DFT results

formula, space group, theory, result
triclinic Pr4V5Si4O22, P-1, r²SCAN+U, valence-band effective DOS at 300 K 2.2e+20 per cm³; energy separation to the next valence band of the same spin 0.01 eV; depth of the opposite-spin valence-band top below the VBM 2.31 eV
monoclinic Cs6H5Br, C2/m, r2SCAN, "bandgap (r2SCAN, SOC not included) 3.23 eV"
La2Zn2Ga, C2/m, r2SCAN, average volume of lanthanum atoms by Bader partitioning 24.7 Å3; average volume of zinc atoms by Bader partitioning 22.4 Å3; average volume of gallium atoms by Bader partitioning 25.7 Å3
monoclinic Pd3Au2In2, C2/m, r2SCAN, "n(In 5p) per atom summed over filled states 2.1; indium 5p band centre (filled states only, Fermi level at zero) -3.93 eV"
tetragonal Mg30AlVO32, P4/mmm, r²SCAN+U, ratio of bulk modulus to shear modulus 1.29; v_l 9.57 km/s; sound velocity v_T (shear mode) 5.90 km/s; average sound velocity 6.51 km/s; Debye temperature θ_D 920 K; κ_min 2.7 W/(m K)
YPd9Au2, P4/mmm, r2SCAN, Bader partial charge averaged over Y sites 1.74 e; Bader partial charge averaged over Pd sites -0.16 e; Bader partial charge averaged over Au sites -0.16 e
Sr2CaInN, P4/mmm, r²SCAN+rVV10, bare intraband plasma frequency ħω_p 1.92 eV; unscreened plasma energy (minimum over polarisation directions) 0.77 eV; lowest bulk plasmon energy 6.72 eV; fraction of incident sunlight absorbed by an opaque specimen 65 %; VLT (10 nm film) 55 %; hyperbolic bandwidth 0.00 eV
orthorhombic La2RhPdGe4, Amm2, r2SCAN, intensity reflection coefficient at 450 nm 43 %; intensity reflection coefficient at 550 nm 46 %; intensity reflection coefficient at 633 nm 46 %; intensity reflection coefficient at 650 nm 48 %
monoclinic Bi2GaO5, C2/c, r2SCAN, Drude plasma frequency 0.87 eV; rms electron group velocity at E_F 2.38 ×10⁵ m/s; bulk resistivity × electron mean free path 160 ×10⁻¹⁶ Ω m²; min. plasma freq. 0.46 eV; maximum plasma frequency 1.32 eV; ρλ product along the best axis 74.2 ×10⁻¹⁶ Ω m²
cubic Ba2MgPtO6, Fm-3m, r2SCAN, interband imaginary permittivity ε″ at 3 eV 0.29; interband imaginary permittivity ε″ at 5 eV 3.4
monoclinic Y6Ge2TeS3, C2/m, r2SCAN, Y 4d partial density of states at the Fermi level per eV per Y atom 0.45; Ge 4s partial density of states at the Fermi level per eV per Ge atom 0.002; Ge 4p partial density of states at the Fermi level per eV per Ge atom 0.11; Te 5s partial density of states at the Fermi level per eV per Te atom 0.003; Te 5p partial density of states at the Fermi level per eV per Te atom 0.079; S 3p partial density of states at the Fermi level per eV per S atom 0.046
C6H8Cu2I2N2, P-1, r²SCAN+SOC, electronic band gap at the r2SCAN+SOC level 1.77 eV
orthorhombic Y3Pd2Zn9, Immm, r2SCAN, compression modulus 95 GPa
rhombohedral Ag3BiSe3, R-3, r²SCAN+rVV10, 15 component of the elastic stiffness tensor in Voigt notation 6.5 GPa
SbSeBr, Pnma, r²SCAN+rVV10, average volume of antimony atoms by Bader partitioning 23.1 Å3; average volume of selenium atoms by Bader partitioning 29.0 Å3; average volume of bromine atoms by Bader partitioning 34.6 Å3
monoclinic Rb2KLaCl6, P21/c, r²SCAN+rVV10, volume per atom 33.5 A^3/atom